Computed values

With r²SCAN, we obtain for Ba3 O2 S4 Sr3 (Cm) a formation energy of -2.5 eV/atom.
With PBEsol, we obtain for Al1 As1 O4 (Cmmm) a lowest optical phonon at the zone centre (negative if imaginary) of 160.4 cm⁻¹, a mean lattice thermal conductivity at 300 K of 46.20 W/(m K) and a mean lattice thermal conductivity at 300 K with a single isotope of each element of 46.28 W/(m K).
Calculations on Mo1 O4 Y1 (C2/c) with r²SCAN yield a volume of 12 Å³/atom.
With r²SCAN, we obtain for Ag1 Hg2 In1 S4 (I-42m) (uniaxial strain ε = +1% along [001]) a lattice constant a of 5.885 Å, a lattice constant c of 11.71 Å, a density of 6.158 g/cm³, a mean distance to the nearest neighbour of 2.515 Å, a shortest distance from In to its first shell of neighbours of 2.485 Å and a longest distance from In to its first shell of neighbours of 2.485 Å.